Calculated properties

alpha-cristobalite SiO2 (101) surface carrying 4.9 × 10¹⁴ single silanols/cm², band of the O-H stretch of weakly hydrogen-bonded OH bonded to Si (the higher in wavenumber of 2 such; 2 modes per cell) at the reacting site before the step O-H* + RuCp2 → O-Ru(C5H5)* + CpH, cell covering 1.6 square nanometres by r²SCAN+rVV10 (remark: such values missed their lab check in r2SCAN+rVV10) -> intensity-weighted mean harmonic frequency 3773 cm⁻¹, harmonic frequency of the deuterated isotopologue (D replacing H) 2747 cm⁻¹